Computed values

* 4H-SiC(000-1), with one H on each top C atom, after adsorbing 4.1 HF per nm², 0.98 nm² cell: r2SCAN+rVV10 (remark: a rebuilt layer, which a real surface needn't reach; from a provisional projection; on the hexagonally stacked one of this polytype's two terraces) pre-modification mean ICOHP of the back bonds to C that survive, at surface Si that becomes bonded to 1 added F -7.27 eV, final-state average ICOHP of the unbroken back bonds to C of surface Si atoms having 1 added F neighbors -7.45 eV
* aqueous cleavage of the Si-O bond of Si(C(CH3)3)(CH3)2-OSiH3 (a cluster model of a silylated oxide or low-k film) by HF with H3O⁺, direct mechanism with no adduct intermediate, 3 additional explicit waters, preformed etchant complex at 1 mol/L: r2SCAN-D4/SMD//B3LYP-D4 (remark: this method missed its lab check; the change with temperature is unreliable) log10 of the reaction rate per bond in 1/s from the Eyring equation at 80 °C with the preassociated etchant complex at 1 M -4.6
* α-Al2O3 (R-3c, no. 167), substitutional La on the Al site, spin-polarized, total moment 2 μB at charge state +2 and 1 μB at charge state +1: HISS (remark: the carrier changes its orbital on the way; from an extrapolated curve; such barriers missed their lab check, and real ones can be far lower) classical barrier for hole capture at charge state +1 (configuration-coordinate diagram) 0.09 eV
* hexagonal WC (P-6m2, no. 187), Ir diffusing by the vacancy mechanism, W-site species + V_W pair, chemical-potential range cut off by elemental precipitation or spontaneous vacancies, stability against other compounds not imposed: optB86b-vdW on r2SCAN geometries (remark: the same calculation in r2SCAN missed its lab check; diffusion in real samples may be far faster) activation energy of diffusion with equilibrium vacancies, W-rich 10.08 eV, activation energy of diffusion with equilibrium vacancies, C-rich 9.59 eV
* Be interstitial in a-Cu50Ta50, relaxed from the largest voids, site-averaged: DFT-r2SCAN (remark: not checked against measurements; a learned potential made the glass) E_sol (ref. bulk Be) -0.15 eV, E_sol at the saddle point of the easiest hop, referenced to bulk Be 0.57 eV
* oxygen vacancy (V_O) close to the interface between amorphous La2O3 and amorphous SiO2, d = 0.1 Å from interface 2 into a-SiO2, first shell 2 La / 1 Si, EF = EV (a-La2O3), μ ref. O2 molecule: HISS (remark: one site in one model; not converged with the cell's size; not checked against measurements) E^f (q = +1) 2.39 eV, E^f (q = 0) 5.58 eV
* bare Rh(111), band of the C-C stretch of CH bonded to two C and Rh (mixed with the skeletal bend at Rh bonded to two C and 9 Rh; the lower in wavenumber of 2 such; one mode per cell) at the reacting site before the step C5H5* + H* → CpH (earlier: CpH dissociates at a bond to H), 1.0 nm² cell: rev-vdW-DF2 average bond length for the stretching mode 1.472 angstrom
* aqueous equilibrium [Ce(H2O)9]⁴⁺ + C5H7O2⁻ ⇌ [Ce(C5H7O2)(H2O)6]³⁺ + 3 H2O, ligand, in any protonation state: acetylacetonate: LC-ωPBE-D3(BJ)/SMD//B3LYP-D4 with no outer waters (remark: the same calculation in ωB97M-V/SMD missed its lab check; the method's mean absolute error on like measurements is 10.4 log units) log K for binding at 25 °C 30.1
* beta-Si3N4 (P6_3/m, no. 176), Al–O defect pair (Al_Si–O_N), N site with Si coordination number 3 and average bond distance 1.73 Å, supercell moment 1 μB for charge -1, 0 μB for charge -2: HISS (remark: one charge is never the lowest (negative U); the pair isn't bound at some charges; such values missed their lab check) PL FWHM (0 K, hole capture, initial charge -2) 0.66 eV
* diamond cubic Si (Fd-3m), Sn on Si's site next to interstitial Cu, charge 0, spin 1/2, about C2v symmetry, nucleus: Si with 4 Si at 2.36 to 2.39 Å and 1 Cu at 2.44 Å, 2.44 Å from the atom with the most spin, mean of 2 alike: DD-PBE0 on HSE06 geometries (remark: probably depends on the cell's size) spin density integrated over the atom's Voronoi cell 0.019 electrons
* (2×1) Si0.5Ge0.5(100) with one hydrogen atom chemisorbed on each atom of the surface dimers, etch step (*Ge)(*Si)SiF2 + HF(g) + H2O(g) → (*Ge)SiF3 + *SiH + H2O(g) (HF breaking the Si-Si back bond, with H2O as the proton's relay; once the site has reacted with 1 HF), the Si whose 2.35 Å bond is severed, initially bonded to F (1.60, 1.61 Å), Si (2.35 Å) and Ge (2.39 Å), simulation cell of 1.22 nm²: HSE06-D3(BJ)//r2SCAN+rVV10 (remark: not checked against measurements; one random arrangement of the alloy) pre-reaction coadsorption energy of the two molecules (negative values indicate binding) -0.74 eV, ΔE (separated reactants → separated products) -1.09 eV, final-state energy relative to the separated reactants (products still adsorbed) -1.18 eV, desorption energy E_des of the volatile product 0.09 eV
* the reaction TiCp2* → Ti(cyclo[CCHCHCHCH])(Cp)* + H* on Si/Ti-terminated C54-TiSi2(131) (axes a < b < c): rev-vdW-DF2 (remark: this method missed its lab check; an adsorbate's ring lies on the surface, and has nearly left its metal) activation energy from the adsorbed reactant 0.88 eV
* zb-Al0.67Sc0.33N supercell whose cation sublattice is 4.17% hafnium and whose anion sublattice is 4.17% carbon, fully relaxed Al30Sc16Hf2C2N46 supercell, one special quasi-random structure: DFT (LDA) (remark: the same calculation in HSE06 missed its lab check) calculated VBM–CBM gap (counting any defect levels) 2.04 eV
* monoclinic HfO2, Ta–Y defect pair (Ta_Hf–Y_Hf), charge +1, spin 1/2, about C1 symmetry, nucleus: O with 3 Hf at 2.06 to 2.17 Å, 2.6 Å from the atom with the most spin: DFT-HSE06 integrated p spin density inside the atomic PAW sphere 0.089 electrons
* diamond(100)-(2×1), with one H on each dimer atom, etch step (*C)2(*CH)CH + HCl(g) → (*C)2(*CH)CCl + H2(g) (HCl replacing H), 1.01 nm² cell: HSE06-D3(BJ)//r2SCAN+rVV10 with a CCSD(T) cluster correction (remark: r2SCAN+rVV10 missed its lab check on barriers) ΔE‡ relative to the adsorbed reactants 3.86 eV, transition state energy ETS referenced to the free reactants 3.72 eV, backward barrier from the surface-bound products 3.15 eV, overall energy barrier (largest increase from any state to a subsequent one, including desorption) 3.86 eV
* amorphous GaZnO_x (Ga/Zn = 1/2), O atom (bonded to 1 Ga and 3 Zn; 3.75 Å from the defect) at an O vacancy (charge 0; the missing O was bonded to 1 Ga and 2 Zn; nearest metals Ga at 1.5 Å, Zn at 1.5 Å, Zn at 2.1 Å, Ga at 3.2 Å and Zn at 3.4 Å): DFT-r2SCAN (remark: such values missed their lab check; a learned potential made the glass) C_Q(¹⁷O) 2.27 MHz, quadrupole asymmetry parameter η 0.86
* gas-phase dissociative electron attachment e⁻ + Mo(C2Me2)(CO)5 → Mo(CO)5⁻ + MeC≡CMe, C2Me2: 2-butyne: r2SCAN-D4//ωB97X-D3(BJ) (remark: not checked against measurements) thermochemical onset at 0 K -1.01 eV
* rutile (TiO2), substitutional Ru on the Ti site, charge +2, spin 1, about C2 symmetry, nucleus: O with 2 Ti at 1.93 Å and 1 Ru at 2.07 Å, 2.07 Å from the atom with the most spin: DFT-HSE06 ¹⁷O HFC principal value Aii (lowest in magnitude) 1.31 MHz, oxygen-17 hyperfine interaction tensor eigenvalue with the middle absolute value 2.25 MHz, ¹⁷O principal hyperfine coupling constant (largest in magnitude) -2.46 MHz, core-polarisation term of the isotropic ¹⁷O HFCC 0.86 MHz
* Si–H bond cleavage in Si(OH)3-H via acid hydrolysis with H3O⁺ in water, plus 3 explicit H2O, etchant conc. 1 M, proceeding associatively: PBE0-D3(BJ)/SMD//B3LYP-D4 (remark: this method missed its lab check; the change with temperature is unreliable; probably too high, as the hydronium must stay beside the bond) log10 of the Eyring rate constant per bond (s⁻¹) at 80 °C and 1 M etchant -5.5, log10 of the Eyring rate constant per bond (s⁻¹) at 160 °C and 1 M etchant -3.9
* cubic AlAs (F-43m, no. 216), tensile axis [100], superimposed isotropic tension held at 2 GPa, remaining stresses relaxed, with the hydrostatically expanded crystal as the stress and strain reference: RPBE (remark: not checked against measurements) ideal tensile strength σ_ideal at the first Cauchy stress maximum 18.8 GPa, engineering tensile strain at peak stress 35 %
* hexagonal Pd2Si (P-62m, no. 189), one added atom of ruthenium, having replaced one Pd by kick-out, that Pd pushed off its site: DFT-r2SCAN net Bader charge of ruthenium -0.62 e, Ru site moment, m(Ru) 0 μ_B, V_rel 17.3 Å³, d_min(Ru-Si) 2.34 angstrom, d_min(Ru-Pd) 2.90 angstrom
* borophosphosilicate glass (Si28B6P4O75, B:P:Si = 3:2:14), reaction B-O + HBr → B-Br + H-O of one molecule with one B-O bond, single site chosen for a low-energy product: bond length 1.35 Å, B under attack bound to 3 O, departing O bound to 1 B and 1 Si with a bond angle of 134°: transition-state theory on r2SCAN+rVV10 (remark: not checked against measurements; the glass is a bond-switching model; the attacked bond doesn't fully break; no tunnelling or back reaction) log10 of the pre-exponential factor in s⁻¹ at 25 °C, including the zero-point contribution 11.8, base-10 logarithm of the unimolecular rate constant in s⁻¹ for reaction of the pre-reactive complex at 400 °C 7.7, common logarithm of the rate per bond in s⁻¹ at sorption equilibrium with 1 bar of gas at 400 °C -1.3, log10 of the pre-exponential factor in s⁻¹ at 400 °C, including the zero-point contribution 12.4, base-10 logarithm of the unimolecular rate constant in s⁻¹ for reaction of the pre-reactive complex at 900 °C 9.8, common logarithm of the rate per bond in s⁻¹ at sorption equilibrium with 1 bar of gas at 900 °C 1.6
* amorphous indium gallium zinc oxide with an atomic ratio of In:Ga:Zn = 3:2:1, O atom (neighbours In at 2.11 Å (which has 5 O), In at 2.15 Å (6 O), In at 2.22 Å (6 O), In at 2.40 Å (6 O)), quenched sample no. 7, free of defects, convolved with a 1 eV broadening function, energies calibrated on the observed peak of ZnO: r2SCAN with a full core hole (remark: not checked against measurements; a learned potential made the glass) O K-edge absorption cross section at the 1st of 3 peaks 1.07 Mb, absolute height of the 2nd of 3 peaks in the oxygen K-edge absorption spectrum 0.86 Mb, O K-edge absorption cross section at the 3rd of 3 peaks 0.39 Mb
* heavily doped InSb (F-43m) with 3.12% substitution of In by Pb ([Pb] = 4.5×10²⁰ cm⁻³), ordered neutral dopants, r2SCAN+rVV10 lattice parameters of the pristine host, spin-orbit coupling neglected: DFT-r2SCAN (remark: not checked against measurements; its carriers are neither clearly free nor bound) VBM energy of the doped crystal relative to the pristine VBM, after alignment at the host cores -0.015 eV, unfolded spectral weight of the valence band maximum 100 %, percentage contribution of lead to the valence band maximum (VBM) 0.6 %
* cubic ordered AlSb0.125As0.875 (F-43m, no. 216), substitutional Se on the Sb site, ordered alloy: DD-RSH-CAM (remark: this method missed its lab check) max. stable charge state q 1 e, lowest stable net charge 0.00 e
* the reaction CHCNH2* → CHCNH* + H* on Co/Si-terminated CoSi2(110): rev-vdW-DF2 (remark: not checked against measurements) reaction energy relative to isolated adsorbed species, without coadsorbate interactions 0.45 eV
* Ta diffusion along the coincidence interface of Mo(110) with β-Si3N4(0001), matched at 15:2 surface cells, rotated by 19.5°, Si3N4 strained by 3.6% and 1.5%: DFT-r2SCAN (remark: this method missed its lab check; an idealized interface) activation energy Q for diffusion parallel to [-111], incl. any defect formation 4.10 eV, activation energy Q for diffusion parallel to [1-12], incl. any defect formation 4.10 eV, change in diffusion activation energy from bulk to boundary (direction of lowest activation energy) -0.39 eV, activation enthalpy of s·δ·Dgb relative to volume diffusion, lowest-energy direction -0.81 eV
* amorphous La2Si2O7, one He atom: rev-vdW-DF2 on r2SCAN+rVV10 geometries (remark: not checked against measurements; a learned potential made the glass) permeation energy barrier ΔE_perm (top of the easiest pathway through the glass, with the free gas as zero), median value for 5 cells 0.99 eV, median migration energy Em of 5 model cells (deepest site to the peak of the lowest-barrier path across the glass) 0.92 eV
* monoclinic ZrO2 (P2_1/c, no. 14), Hf–O defect pair (Hf_Zr–O_i), charge +1, spin 1/2, about C1 symmetry, nucleus: O with 1 O at 1.37 Å, 2 Zr at 2.19 to 2.58 Å and 1 Hf at 2.81 Å, part of the defect and with the most spin: DFT-HSE06 (remark: this charge is never the stable one) ¹⁷O HFC principal value Aii (lowest in magnitude) 57.3 MHz, oxygen-17 hyperfine interaction tensor eigenvalue with the middle absolute value 59.2 MHz, ¹⁷O principal hyperfine coupling constant (largest in magnitude) -252 MHz, core-polarisation term of the isotropic ¹⁷O HFCC 89.2 MHz
* cubic Mo (Im-3m, no. 229), pair of hydrogen interstitials, 108-atom host supercell: DFT-r2SCAN (remark: not checked against measurements) Eb of the most stable configuration found (Eb > 0 for attraction) 0.022 eV
* parallel bilayer of ZnBr2 in the CdI2 structure on HfSe2, stacking AbC–BcA, stacking order: bottom → top, anions: uppercase, in-plane lattices: strained to match: DFT (LDA) (remark: not checked against measurements) valence band maximum with respect to the top-surface vacuum level -5.470 eV, EC − E_vac,top -5.225 eV
* amorphous In-Ga-Zn oxide (In:Ga:Zn = 3:1:2), Zn atom (bonded to 6 O; 3.86 Å from the defect) at an O vacancy (charge 0; the missing O was bonded to 3 In; nearest metals In at 1.9 Å, In at 1.9 Å, In at 2.3 Å, Zn at 3.5 Å and Zn at 3.5 Å): DFT-r2SCAN (remark: not checked against measurements; a learned potential made the glass; with the core hole its sign may differ) initial-state contribution to the Zn 1s binding energy shift from the average over Zn atoms in the defect-free film 0.05 eV, initial-state Zn 1s core-level binding energy shift relative to the same atom in the defect-free structure -0.02 eV